Relaxed structures from a DFT study of interstitial Be at the threading mixed (a+c) dislocation in AlN (P63mc)

They can include metastable forms and reference structures, such as a clean host or a free molecule. Learned potentials proposed many of the starting structures, and made any amorphous part.

The defect in the dipole's cell (Al336BeN336, charge -2), relaxed in r2SCAN:
673
Lattice="18.421 -18.8895 1.8583 18.7425 18.8895 -2.6399 0 0 9.9566" pbc="T T T"
N 21.322 8.984 -1.514
N 22.913 11.654 -1.52
Al 27.489 7.227 -1.401
N 16.747 11.737 -1.417
N 19.859 11.698 -1.385
Al 25.943 9.849 -1.256
Al 13.521 9.935 -1.164
N 18.595 14.425 -1.163
N 21.619 14.376 -1.234
Al 26.067 4.57 -1.061
Al 24.437 7.204 -1.08
N 15.611 14.487 -1.14
Al 15.114 7.208 -1.002
Al 22.882 9.871 -0.983
Al 24.476 12.519 -0.995
Al 23.028 4.522 -0.863
Al 18.259 7.22 -0.881
Al 21.367 7.204 -0.909
Al 16.665 9.926 -0.916
Al 19.794 9.898 -0.868
N 20.438 17.108 -0.91
Al 27.876 2.005 -0.819
Al 16.827 4.523 -0.808
Al 19.949 4.524 -0.785
Al 21.426 12.572 -0.785
Al 15.193 12.683 -0.839
N 17.371 17.176 -0.847
Al 31.377 1.244 -0.657
Al 24.817 1.855 -0.728
Al 18.327 12.611 -0.736
Al 34.511 1.016 -0.569
Al 18.662 1.827 -0.603
Al 21.744 1.824 -0.643
Al 20.146 15.291 -0.506
Al 17.116 15.344 -0.442
N 31.88 4.682 -0.266
Al 18.948 18.022 -0.194
Al 9.444 0.459 -0.068
Al 33.411 3.704 -0.059
N 7.092 4.409 -0.015
Al 6.562 0.782 0.072
Al 3.509 0.872 0.098
Al 13.175 -3.681 0.238
N 28.994 4.623 0.342
N 8.822 7.076 0.278
Al 5.431 3.538 0.4
N 10.381 9.852 0.394
N 10.374 4.264 0.474
N 27.444 7.241 0.479
Al 30.511 -6.187 0.642
Al 8.62 3.437 0.603
N 11.963 7.103 0.638
N 25.905 9.877 0.629
Al 11.769 -6.379 0.72
N 8.735 -4.672 0.652
Al 7.186 6.203 0.688
N 7.184 -7.282 0.81
N 31.085 -4.372 0.85
Al 30.566 3.836 0.765
N 26.054 4.552 0.821
N 24.417 7.208 0.807
N 13.552 9.886 0.755
Al 29.022 6.38 0.902
N 15.135 7.179 0.911
N 22.859 9.888 0.909
N 24.427 12.559 0.893
Al 10.258 -9.029 0.99
Al 10.285 -3.876 1.02
N 13.671 4.411 0.954
N 23.035 4.512 1.03
Al 10.359 6.126 1.028
N 18.271 7.212 1.023
N 21.366 7.204 0.986
N 16.677 9.926 0.995
N 19.789 9.908 1.032
N 32.739 -1.521 1.075
N 27.918 1.936 1.071
N 16.848 4.497 1.1
N 19.964 4.512 1.116
Al 27.476 8.994 1.053
N 21.393 12.6 1.113
N 15.178 12.673 1.068
Al 8.753 -6.421 1.221
N 5.854 -4.58 1.194
N 31.391 1.404 1.24
N 24.837 1.831 1.171
Al 11.935 8.971 1.17
N 18.311 12.629 1.17
N 29.573 -0.586 1.281
N 34.517 1.062 1.336
N 12.493 1.617 1.323
N 15.591 1.769 1.3
N 18.68 1.808 1.299
N 21.761 1.81 1.257
Al 25.986 6.335 1.306
Al 32.565 -3.398 1.377
N 23.552 -0.892 1.435
N 26.609 -0.823 1.383
Al 27.629 3.725 1.376
Al 13.554 6.264 1.408
Al 24.414 8.979 1.382
Al 13.561 11.719 1.379
N 20.077 15.331 1.392
N 7.81 -1.971 1.515
N 17.411 -0.911 1.546
N 20.484 -0.899 1.486
Al 12.149 3.449 1.531
Al 22.927 6.306 1.539
Al 15.089 9.011 1.471
N 17.011 15.377 1.453
N 28.458 -3.482 1.62
N 4.757 -1.835 1.64
N 11.313 -1.332 1.633
N 14.335 -0.99 1.628
Al 24.608 3.632 1.611
Al 16.714 6.317 1.596
Al 19.836 6.317 1.632
Al 18.225 9.02 1.603
Al 21.336 8.991 1.569
Al 22.923 11.65 1.569
N 22.323 -14.39 1.723
N 19.204 -3.608 1.719
N 22.276 -3.613 1.662
N 25.362 -3.594 1.651
Al 15.311 3.591 1.706
Al 21.539 3.615 1.727
Al 16.703 11.739 1.657
Al 19.841 11.691 1.693
N 18.898 18.065 1.702
N 19.211 -14.335 1.752
N 20.91 -6.318 1.836
N 24.025 -6.331 1.836
Al 7.407 -3.752 1.752
Al 34.322 -0.768 1.75
Al 31.327 -0.561 1.808
N 9.415 0.489 1.795
Al 26.441 0.986 1.806
Al 18.441 3.62 1.759
N 33.388 3.786 1.813
N 16.154 -14.268 1.916
N 20.924 -11.689 1.871
N 24.067 -11.745 1.916
N 19.416 -8.994 1.947
N 22.528 -9.028 1.902
N 17.825 -6.306 1.946
N 16.153 -3.629 1.851
Al 20.259 0.912 1.937
Al 23.346 0.919 1.878
Al 29.534 1.281 1.857
Al 18.509 14.399 1.927
Al 21.582 14.357 1.854
Al 15.336 14.494 1.909
Al 18.855 -17.968 2.003
N 17.83 -11.645 1.984
N 25.67 -9.049 2.005
N 27.181 -6.306 1.966
Al 4.434 -3.644 2.02
Al 28.238 -1.693 2.002
N 6.571 0.819 1.962
Al 14.116 0.842 2.001
N 3.529 0.901 1.997
Al 17.18 0.905 1.971
N 16.336 -8.979 2.134
N 13.146 -3.756 2.104
Al 22.063 -1.798 2.118
Al 25.148 -1.772 2.073
Al 33.022 2.003 2.07
Al 20.733 -15.295 2.24
N 14.77 -6.341 2.185
Al 18.989 -1.797 2.175
Al 11.174 0.528 2.177
Al 17.322 17.136 2.227
Al 20.396 17.081 2.166
Al 17.667 -15.251 2.333
N 14.769 -11.606 2.266
Al 20.772 -4.507 2.33
Al 23.866 -4.503 2.304
Al 27.018 -4.432 2.323
Al 15.928 -1.819 2.269
Al 9.486 -1.474 2.341
Al 6.361 -1.015 2.303
N 5.452 3.57 2.307
Al 22.467 -12.618 2.424
Al 22.482 -7.216 2.446
Al 17.717 -4.505 2.433
Al 12.89 -1.968 2.397
Al 3.273 -0.92 2.381
Al 19.369 -12.581 2.464
Al 20.971 -9.905 2.498
Al 24.089 -9.934 2.524
N 13.265 -8.976 2.46
Al 19.388 -7.201 2.503
Al 25.62 -7.204 2.515
N 30.419 -6.412 2.482
N 8.636 3.44 2.494
N 30.429 3.741 2.536
Al 17.892 -9.881 2.621
N 11.717 -6.346 2.599
N 7.207 6.212 2.598
Al 16.314 -12.539 2.663
N 11.726 -11.603 2.685
Al 27.228 -9.967 2.706
Al 16.336 -7.204 2.69
Al 14.709 -4.552 2.651
Al 30.485 -4.439 2.747
Al 8.196 1.601 2.658
Al 5.119 1.744 2.679
Al 2.039 1.804 2.7
Al 28.761 -7.192 2.797
N 10.154 -3.663 2.789
Al 31.966 4.618 2.846
N 28.957 6.36 2.782
Al 14.838 -9.858 2.892
N 10.207 -9.001 2.87
N 27.426 8.975 2.936
Al 13.295 -7.215 3.019
Al 7.093 4.374 3.049
N 10.411 6.119 2.952
Al 13.296 -12.489 3.064
N 8.697 -6.364 3.1
Al 11.708 -4.561 3.116
N 11.962 8.953 3.091
N 32.331 -3.383 3.223
N 27.528 3.665 3.243
N 25.93 6.309 3.193
Al 11.788 -9.864 3.281
N 13.583 6.245 3.319
Al 8.79 7.076 3.344
N 24.376 8.965 3.271
N 13.556 11.783 3.275
N 12.137 3.452 3.426
N 22.887 6.286 3.433
N 15.099 9.022 3.382
Al 10.267 -7.257 3.466
N 24.542 3.598 3.502
Al 29.097 4.607 3.462
N 16.71 6.306 3.502
N 19.813 6.302 3.532
N 18.223 9.023 3.506
N 21.318 8.987 3.465
Al 10.336 9.871 3.484
N 22.907 11.656 3.458
N 7.303 -3.665 3.617
N 34.262 -0.756 3.632
N 15.292 3.567 3.613
N 21.49 3.588 3.626
Al 10.413 4.302 3.559
Al 27.489 7.226 3.578
N 19.846 11.704 3.594
N 16.716 11.769 3.568
N 31.32 -0.573 3.681
N 26.391 0.957 3.706
N 29.503 1.256 3.742
N 18.407 3.595 3.663
Al 11.944 7.135 3.698
Al 25.942 9.849 3.722
N 21.598 14.378 3.746
Al 8.851 -4.63 3.772
N 20.212 0.881 3.838
N 23.291 0.888 3.779
Al 13.491 9.963 3.824
N 18.535 14.429 3.823
N 15.38 14.572 3.833
N 18.873 -17.935 3.905
Al 7.23 -7.266 3.908
N 4.36 -3.595 3.91
N 28.187 -1.698 3.911
N 14.089 0.804 3.896
N 17.142 0.871 3.87
N 33.013 2.037 3.948
Al 26.068 4.568 3.917
Al 24.436 7.204 3.898
N 22.01 -1.829 4.018
N 25.09 -1.797 3.975
Al 13.648 4.464 4.016
Al 15.107 7.217 3.978
Al 22.88 9.871 3.995
Al 24.472 12.519 3.984
N 20.75 -15.268 4.142
N 18.94 -1.831 4.073
Al 32.653 -1.72 4.147
N 11.154 0.555 4.051
Al 23.029 4.521 4.115
Al 18.255 7.226 4.097
Al 21.365 7.206 4.069
Al 16.65 9.943 4.061
Al 19.789 9.903 4.111
Al 15.14 12.722 4.135
N 20.427 17.109 4.066
N 17.357 17.184 4.125
N 17.672 -15.218 4.227
N 20.721 -4.534 4.228
N 23.8 -4.534 4.206
N 26.873 -4.489 4.224
N 15.883 -1.86 4.165
N 9.43 -1.373 4.241
N 6.304 -0.96 4.205
Al 24.82 1.849 4.249
Al 27.88 1.998 4.159
Al 16.826 4.526 4.171
Al 19.948 4.526 4.194
Al 21.419 12.573 4.195
N 22.474 -12.601 4.326
N 22.451 -7.232 4.348
Al 5.858 -4.602 4.295
N 17.664 -4.536 4.325
N 12.87 -2.024 4.274
N 3.219 -0.872 4.279
Al 31.375 1.213 4.313
Al 21.744 1.825 4.335
Al 18.312 12.615 4.251
N 19.365 -12.562 4.359
N 20.956 -9.902 4.397
N 24.086 -9.94 4.43
N 19.351 -7.214 4.398
N 25.587 -7.237 4.424
Al 29.558 -0.573 4.381
Al 34.484 0.981 4.4
Al 12.496 1.689 4.393
Al 15.577 1.803 4.376
Al 18.661 1.828 4.376
N 16.298 -12.513 4.548
N 17.866 -9.876 4.512
N 14.641 -4.59 4.534
N 29.871 -4.548 4.49
Al 23.54 -0.875 4.514
Al 26.605 -0.813 4.453
N 8.146 1.665 4.549
Al 20.116 15.294 4.468
Al 17.019 15.355 4.497
Al 17.379 -17.027 4.632
N 27.235 -9.998 4.624
N 16.287 -7.218 4.577
Al 7.753 -2.044 4.615
Al 17.398 -0.886 4.625
Al 20.469 -0.883 4.565
N 1.997 1.847 4.599
N 5.08 1.792 4.577
N 28.706 -7.262 4.688
Al 22.257 -3.597 4.74
Al 25.331 -3.572 4.726
Al 28.41 -3.506 4.711
Al 4.719 -1.866 4.719
Al 11.285 -1.209 4.729
Al 14.324 -0.945 4.704
N 31.882 4.673 4.711
Al 19.245 -14.371 4.835
Al 22.342 -14.418 4.798
N 14.797 -9.861 4.777
Al 19.193 -3.592 4.801
Al 18.939 18.02 4.785
N 13.256 -12.49 4.941
N 13.235 -7.241 4.902
Al 20.904 -6.305 4.914
Al 24.006 -6.311 4.909
Al 16.154 -3.604 4.938
Al 9.443 0.46 4.911
Al 33.411 3.69 4.916
Al 16.209 -14.313 5.008
Al 24.063 -11.752 4.985
Al 20.939 -11.701 4.95
Al 19.429 -8.992 5.029
Al 22.526 -9.021 4.977
Al 17.832 -6.294 5.03
Al 27.133 -6.257 5.017
N 11.62 -4.64 4.983
N 7.093 4.412 4.965
Al 17.865 -11.662 5.071
Al 25.653 -9.036 5.069
Al 6.561 0.783 5.051
Al 3.506 0.871 5.077
N 11.74 -9.882 5.162
Al 16.364 -8.979 5.224
Al 13.173 -3.681 5.217
N 10.208 -7.286 5.345
Al 14.792 -6.323 5.28
Al 30.252 -6.201 5.271
N 29.005 4.614 5.323
N 8.825 7.088 5.262
Al 14.825 -11.629 5.361
Al 5.431 3.539 5.379
N 10.379 9.895 5.402
N 10.376 4.269 5.454
N 27.447 7.238 5.457
Al 13.309 -8.992 5.555
N 8.731 -4.672 5.632
Al 8.621 3.44 5.583
N 11.962 7.119 5.616
N 25.906 9.875 5.607
Al 11.768 -6.38 5.699
Al 30.577 3.806 5.746
Al 7.188 6.209 5.67
N 13.515 9.967 5.735
Al 11.786 -11.634 5.784
N 7.182 -7.282 5.789
N 26.054 4.555 5.798
N 24.417 7.209 5.785
N 13.671 4.418 5.933
Al 29.027 6.373 5.878
N 15.123 7.203 5.888
N 22.859 9.887 5.887
N 24.428 12.558 5.871
Al 10.257 -9.03 5.968
Al 10.283 -3.878 5.998
N 27.916 1.943 6.048
N 23.033 4.514 6.007
Al 10.361 6.135 6.007
N 18.266 7.218 6
N 21.364 7.205 5.964
Al 27.478 8.992 6.031
N 16.668 9.939 5.966
N 19.786 9.909 6.01
N 15.173 12.728 6.046
N 32.72 -1.54 6.067
N 24.831 1.836 6.146
N 16.844 4.504 6.077
N 19.962 4.514 6.093
Al 11.931 8.994 6.149
N 21.393 12.599 6.092
Al 8.751 -6.421 6.2
N 5.846 -4.58 6.174
N 31.375 1.435 6.202
N 21.758 1.812 6.235
N 18.309 12.632 6.154
N 26.584 -0.808 6.344
N 29.547 -0.557 6.264
N 34.505 1.072 6.303
N 12.493 1.619 6.301
N 15.59 1.771 6.278
N 18.678 1.81 6.277
Al 25.986 6.336 6.285
Al 13.477 11.854 6.299
N 23.543 -0.887 6.412
Al 27.63 3.73 6.351
Al 13.551 6.273 6.387
Al 15.068 9.048 6.44
Al 24.414 8.979 6.361
N 20.095 15.335 6.363
N 17.059 15.4 6.393
N 17.337 -16.99 6.527
N 7.807 -1.971 6.493
N 17.41 -0.91 6.524
N 20.48 -0.898 6.464
Al 12.149 3.452 6.509
Al 22.926 6.307 6.517
Al 21.335 8.992 6.547
Al 22.924 11.649 6.547
N 22.265 -3.611 6.641
N 25.327 -3.583 6.632
N 28.314 -3.424 6.591
Al 32.314 -3.325 6.631
N 4.752 -1.834 6.618
N 11.313 -1.331 6.612
N 14.335 -0.989 6.606
Al 24.606 3.636 6.588
Al 16.707 6.328 6.572
Al 19.833 6.32 6.61
Al 18.218 9.025 6.579
Al 16.689 11.743 6.631
N 22.322 -14.39 6.702
N 19.208 -14.339 6.73
Al 7.402 -3.752 6.731
N 19.2 -3.608 6.698
Al 34.312 -0.758 6.703
Al 15.31 3.594 6.684
Al 18.438 3.623 6.737
Al 21.537 3.617 6.705
Al 19.841 11.69 6.673
N 18.916 18.07 6.681
N 20.923 -11.691 6.85
N 20.906 -6.318 6.815
N 24.017 -6.328 6.817
N 16.151 -3.629 6.83
Al 31.305 -0.567 6.772
N 9.415 0.491 6.773
Al 26.432 0.999 6.778
Al 29.532 1.304 6.843
N 33.386 3.789 6.792
Al 21.592 14.357 6.829
N 16.152 -14.274 6.893
N 24.068 -11.744 6.895
N 19.415 -8.995 6.926
N 22.527 -9.028 6.881
N 17.823 -6.307 6.924
N 27.15 -6.272 6.935
N 6.569 0.82 6.941
Al 17.178 0.907 6.949
Al 20.257 0.914 6.916
Al 23.342 0.923 6.856
Al 18.537 14.407 6.891
Al 15.482 14.505 6.937
Al 18.846 -17.973 6.983
N 17.829 -11.648 6.962
N 25.67 -9.043 6.982
Al 4.423 -3.643 6.997
Al 28.192 -1.621 6.988
Al 14.116 0.843 6.979
N 3.526 0.901 6.974
N 16.335 -8.98 7.112
Al 29.993 -4.175 7.082
N 13.146 -3.756 7.082
Al 22.057 -1.796 7.097
Al 25.134 -1.76 7.053
Al 33.016 2.006 7.05
Al 20.408 17.081 7.144
Al 20.731 -15.296 7.218
N 14.768 -11.609 7.245
N 14.77 -6.341 7.164
N 30.302 -6.16 7.227
Al 15.927 -1.819 7.248
Al 18.987 -1.797 7.154
Al 11.174 0.53 7.155
Al 17.347 17.145 7.201
Al 17.662 -15.26 7.309
Al 20.766 -4.507 7.31
Al 23.847 -4.501 7.287
Al 26.936 -4.426 7.322
Al 9.486 -1.473 7.318
Al 6.359 -1.015 7.281
N 5.454 3.573 7.286
Al 19.368 -12.583 7.442
Al 22.467 -12.618 7.403
N 13.265 -8.977 7.438
Al 22.479 -7.216 7.425
Al 17.715 -4.505 7.412
Al 12.89 -1.967 7.375
Al 3.268 -0.92 7.358
Al 20.97 -9.906 7.476
Al 24.091 -9.932 7.502
Al 19.386 -7.202 7.482
Al 25.617 -7.2 7.492
N 8.637 3.443 7.473
N 30.429 3.745 7.52
Al 16.313 -12.543 7.641
Al 17.892 -9.883 7.599
N 11.717 -6.347 7.577
Al 14.708 -4.552 7.629
Al 8.196 1.603 7.637
N 7.215 6.224 7.578
N 11.728 -11.606 7.663
Al 27.229 -9.947 7.695
Al 16.335 -7.205 7.668
Al 28.778 -7.1 7.738
Al 5.118 1.746 7.657
Al 2.037 1.805 7.678
N 10.208 -9.003 7.849
N 10.156 -3.664 7.767
Al 31.965 4.623 7.823
N 28.957 6.363 7.759
Al 14.837 -9.861 7.87
N 10.415 6.126 7.929
N 27.427 8.976 7.914
Al 13.296 -12.497 8.041
Al 13.295 -7.216 7.997
Al 7.096 4.38 8.028
N 8.697 -6.366 8.078
Al 11.709 -4.561 8.094
N 11.98 8.959 8.065
N 27.526 3.67 8.218
N 25.93 6.31 8.171
N 24.378 8.965 8.249
N 13.622 11.745 8.228
Al 11.789 -9.867 8.259
N 13.584 6.246 8.298
Al 8.802 7.095 8.321
N 15.119 9.007 8.349
Al 10.268 -7.258 8.444
N 12.136 3.453 8.402
Al 29.093 4.611 8.438
N 22.888 6.286 8.411
Al 10.385 9.932 8.446
N 24.54 3.602 8.48
Al 10.412 4.305 8.535
N 16.714 6.301 8.477
N 19.816 6.299 8.51
N 18.233 9.012 8.482
N 7.306 -3.666 8.595
N 32.489 -3.274 8.559
N 34.326 -0.694 8.594
N 31.342 -0.527 8.643
N 15.292 3.567 8.591
N 18.408 3.594 8.641
N 21.491 3.587 8.604
Al 8.854 -4.631 8.749
N 26.384 0.972 8.68
N 29.511 1.283 8.732
Al 11.945 7.138 8.677
N 17.142 0.871 8.848
N 20.212 0.88 8.816
N 23.291 0.889 8.758
N 18.868 -17.936 8.884
Al 7.231 -7.268 8.886
N 4.367 -3.596 8.886
N 28.165 -1.616 8.877
N 14.089 0.805 8.874
N 33.023 2.052 8.936
N 22.014 -1.829 8.997
N 25.099 -1.791 8.957
N 11.155 0.556 9.029
Al 13.647 4.464 8.994
N 20.75 -15.267 9.12
N 15.884 -1.86 9.143
N 18.942 -1.832 9.052
N 17.671 -15.216 9.202
N 20.734 -4.533 9.207
N 23.835 -4.528 9.189
N 26.971 -4.46 9.221
Al 32.753 -1.545 9.16
N 9.432 -1.373 9.218
N 6.308 -0.96 9.182
N 19.367 -12.561 9.337
N 22.477 -12.597 9.304
N 22.467 -7.227 9.328
Al 5.863 -4.603 9.271
N 17.669 -4.535 9.304
Be 31.036 -3.788 9.297
N 12.871 -2.024 9.252
N 3.226 -0.871 9.257
N 20.961 -9.899 9.375
N 24.098 -9.931 9.409
N 19.357 -7.213 9.377
N 25.633 -7.218 9.407
Al 26.597 -0.786 9.449
Al 29.572 -0.551 9.354
Al 12.496 1.69 9.371
Al 15.577 1.803 9.354
N 16.299 -12.512 9.526
N 17.868 -9.875 9.49
N 14.644 -4.589 9.512
Al 20.472 -0.883 9.544
Al 23.544 -0.876 9.494
N 8.148 1.664 9.527
Al 17.373 -17.025 9.605
N 27.262 -9.956 9.608
N 16.289 -7.217 9.556
Al 7.755 -2.045 9.593
Al 17.4 -0.887 9.603
N 2.003 1.85 9.576
N 5.082 1.792 9.555
N 28.875 -7.1 9.683
Al 22.275 -3.598 9.719
Al 25.379 -3.565 9.714
Al 28.547 -3.42 9.652
Al 4.723 -1.866 9.696
Al 11.286 -1.209 9.707
Al 14.325 -0.945 9.683
Al 19.244 -14.37 9.813
Al 22.343 -14.416 9.776
N 14.799 -9.86 9.755
Al 19.2 -3.592 9.779
N 13.256 -12.487 9.918
Al 20.94 -11.699 9.929
N 13.236 -7.241 9.88
Al 20.913 -6.305 9.893
Al 24.029 -6.307 9.888
Al 16.156 -3.604 9.916
Al 16.209 -14.312 9.986
Al 17.866 -11.661 10.049
Al 24.067 -11.746 9.964
Al 19.431 -8.991 10.007
Al 22.532 -9.018 9.956
Al 17.835 -6.294 10.008
Al 27.193 -6.232 10.018
N 11.622 -4.64 9.961
N 11.741 -9.881 10.14
Al 25.665 -9.023 10.054
Al 16.366 -8.978 10.202
Al 14.825 -11.627 10.338
N 10.209 -7.286 10.322
Al 14.793 -6.322 10.258
Al 13.309 -8.991 10.533
Al 11.786 -11.632 10.762
N 17.352 -16.973 11.504
